1. aluminum on titanium's site in a stack of monoclinic HfO2(001) sandwiched between TiN(111) electrodes, in the terminating plane of the electrode at interface 1, site with 1 Hf, 3 N and 1 O bonded neighbors, sheet density 6.3×10¹³ cm⁻²: LAK (remark: one site in one model; only its sign was checked against measurements) change in electron barrier height, ΔΦB,n (positive = higher EWF) -0.01 eV